When a (010)-oriented surface of demicheleite-(I) (bismuth sulfide iodide) (6.2 Å thick) is calculated with r2SCAN, the E_surf is 0.39 J/m2. We ran WC on Ba2OS(11-20) in R-3m, no. 166 (8.3 Å thick) (remark: doubtful: it includes the strain energy of another functional's geometry) and found that its E_surf is 0.44 J/m2. We ran r2SCAN+rVV10 on the (11-20) surface of Co3Si2 in P-6m2 (3.8 Å film) (remark: doubtful: it includes the strain energy of another functional's geometry) and found that its E_surf is 2.12 J/m2. When ordered PtGe0.5Si0.5(001) in P21/c, no. 14 (11.0 Å thick) is calculated with LDA (remark: doubtful: it includes the strain energy of another functional's geometry), the E_surf is 1.58 J/m2. When a (110)-oriented surface of Ni-Cu-Al compound NiCuAl in I4mm, no. 107 (12.3 Å thick) is calculated with LDA (remark: doubtful: it includes the strain energy of another functional's geometry), the E_surf is 1.98 J/m2. When a (010)-oriented surface of Ta-W compound TaW6 in Fmmm, no. 69 (6.7 Å thick) is calculated with r2SCAN, the E_surf is 3.50 J/m2. We ran PBE on HgSnCO(11-20) in R3m, no. 160 (3.6 Å thick) and found that its E_surf is 0.48 J/m2. When Li4PCl(11-20) in R-3m, no. 166 (6.3 Å thick) is calculated with PBE (remark: doubtful: it includes the strain energy of another functional's geometry), the E_surf is 0.41 J/m2. When GaAlNAs(11-20) in P3m1, no. 156 (7.2 Å thick) is calculated with MACE-MPA-0 (machine-learned potential), the E_surf is 0.24 J/m2. We ran PBEsol on ordered Mg0.5Cd0.5Te(110) in I-42d, no. 122 (6.9 Å thick) and found that its E_surf is 0.34 J/m2. When a (110)-oriented surface of Ta-Mo compound TaMo in Pm-3m, no. 221 (4.5 Å thick) is calculated with PBEsol, the E_surf is 2.97 J/m2. When ordered PbSe0.5Te0.5(110) in Pmc21, no. 26 (6.3 Å thick) is calculated with PBEsol (remark: doubtful), the E_surf is 0.15 J/m2. We ran PBEsol on ordered Sn0.5Si0.5O2(110) in C2221, no. 20 (5.1 Å thick) and found that its E_surf is 0.38 J/m2. When a (111)-oriented surface of W-Ni compound W3Ni in Pm-3m, no. 221 (11.2 Å thick) is calculated with PBEsol, the E_surf is 3.10 J/m2. We ran PBE on a (100)-oriented surface of cobalt nickel silicide Co3Ni2Si10 in C2/m, no. 12 (11.0 Å thick) and found that its E_surf is 1.69 J/m2. When a (110)-oriented surface of gallite (copper gallium disulfide) (3.8 Å thick) is calculated with PBE, the E_surf is 0.33 J/m2. We ran PBE+D3(BJ) on RbNaHI(110) in P4mm, no. 99 (6.1 Å thick) (remark: doubtful: it includes the strain energy of another functional's geometry) and found that its E_surf is 0.16 J/m2. We ran PET-MAD-S 1.6 (machine-learned potential) on eta-AuSn4(001) in Ccce, no. 68 (13.1 Å thick) and found that its E_surf is 0.44 J/m2. When ordered InAs0.6Sb0.4(11-20) in R3m, no. 160 (6.6 Å thick) is calculated with MACE-MPA-0+D3(BJ) (machine-learned potential), the E_surf is 0.61 J/m2. When the (100) surface of rutile GeO2 in P42/mnm (4.5 Å film) is calculated with PBE+D3(BJ) (remark: doubtful: it includes the strain energy of another functional's geometry), the E_surf is 1.08 J/m2. When ordered W0.25Mo0.75(110) in P4/mmm, no. 123 (4.4 Å thick) is calculated with PBEsol, the E_surf is 3.10 J/m2. As measured, NbC (Fm-3m) has a mean surface energy of 2.35 J/m². When niobium(IV) carbide(110) in F-43m, no. 216 (10.3 Å thick) is calculated with PBE, the E_surf is 1.94 J/m2. When ordered Hf0.5Zr0.5As2(100) in Pmn21, no. 31 (3.6 Å thick) is calculated with PBE (remark: doubtful: it includes the strain energy of another functional's geometry), the E_surf is 0.86 J/m2. We ran PET-OMat-S (machine-learned potential) on iridium dioxide(100) in P42/mnm, no. 136 (6.8 Å thick) and found that its E_surf is 1.79 J/m2. When a (11-20)-oriented surface of Sc-Cd-Pb compound Sc4CdPb in P-6m2, no. 187 (7.5 Å thick) is calculated with PBEsol, the E_surf is 1.18 J/m2. We ran MACE-MPA-0 (machine-learned potential) on K6Cl5Br(110) in P2/m, no. 10 (3.9 Å thick) and found that its E_surf is 0.32 J/m2. When silver gallate(110) in I-42d, no. 122 (5.4 Å thick) is calculated with PBEsol, the E_surf is 0.99 J/m2. When the (001) surface of MnP-type NiSi in Pnma (11.0 Å film) is calculated with PET-OMat-S (machine-learned potential), the E_surf is 1.81 J/m2. Experimentally, the (110) surface of InAs (F-43m) has a surface energy of 0.43 J/m² (single crystal, (110) face, indentation). When the (110) surface of zinc-blende InAs in F-43m (13.1 Å film) is calculated with PET-MAD-S 1.6 (machine-learned potential), the E_surf is 0.57 J/m2. When the (110) surface of NiCu3 in Pmmm (8.3 Å film) is calculated with PBE, the E_surf is 1.45 J/m2. We ran r2SCAN on a (100)-oriented surface of strontium gold silicide SrAuSi3 in I4mm, no. 107 (4.5 Å thick) (remark: doubtful: it includes the strain energy of another functional's geometry) and found that its E_surf is 0.81 J/m2. We ran SevenNet-l3i5 (machine-learned potential) on strontium magnesium tetrafluoride(010) in Cmc21, no. 36 (14.7 Å thick) and found that its E_surf is 0.39 J/m2.